Computed values

With HSE06, we obtain for the (100) facet of cesium gold manganese bromide Cs$_{2}$AuMnBr$_{6}$ (space group #139) (3.9-Å-thick slab) a calculated band gap of 1.6 eV. Calculations on NaLi3Ca4Tl4Sn4 (space group P-43m) with HSE06 yield a calculated band gap of 0.3 eV. With v2-sregTM, we obtain for the (110) facet of HfMnIr$_{2}$ intermetallic (space group #225) (8.9-Å-thick slab) a calculated band gap of 0.0 eV. Calculations on Hg4Ag2Pd3 (space group Fmm2) with PBEsol yield a calculated band gap of 0.0 eV. Calculations on Co$_{2}$AgAl$_{3}$ intermetallic (space group #123) with MS-PBEl yield a calculated band gap of 0.0 eV. With HSE03, we obtain for the (11-20) facet of yttrium nickel telluride Y$_{2}$Ni$_{2}$Te (space group #187) (8.0-Å-thick slab) a calculated band gap of 0.0 eV. Calculations on ordered Hf$_{1.5}$Zr$_{0.5}$Al (space group #164) with HSE06 yield a calculated band gap of 0.0 eV. With HSE06, we obtain for a thin film exposing the (010) face of MgIn$_{3}$Sn$_{2}$ intermetallic (approximately 14 Å thick, indexed in the unit cell of the ordered structure) a calculated band gap of 0.0 eV. With r²SCAN, we obtain for a thin film exposing the (001) face of ruthenium nickel silicide RuNiSi (slab thickness of about 10 Å, indexed in the ordered cell, Ni atoms nearest the surface replaced with Pd) a calculated band gap of 0.0 eV. Calculations on PtCo2Ni2Al5 (space group Cm) with PBEsol yield a calculated band gap of 0.0 eV. Calculations on the (001) facet of cesium mercury fluoride Cs$_{2}$HgF$_{4}$ (space group #139) (7.1-Å-thick slab) with N12-SX yield a calculated band gap of 3.8 eV. Calculations on the (110) surface of TiNbRu2 (space group P4/mmm) (10.8 Å film) with HSE06 yield a calculated band gap of 0.0 eV. With r²SCAN, we obtain for a (100)-oriented Y$_{3}$GeC surface (space group #63) (5.5-Å-thick slab) a calculated band gap of 0.0 eV. With HSE06, we obtain for the (11-20) facet of scandium(III) telluride (Sc$_{2}$Te$_{3}$) (space group #148) (14.1-Å-thick slab) a calculated band gap of 1.2 eV. With r²SCAN, we obtain for a (100)-oriented ordered In$_{0.4}$Ga$_{0.6}$P$_{0.8}$As$_{0.2}$ surface (space group #44) (8.0-Å-thick slab) a calculated band gap of 1.3 eV. With HISS, we obtain for TiPtS$_{3}$Se (space group #8) a calculated band gap of 1.3 eV.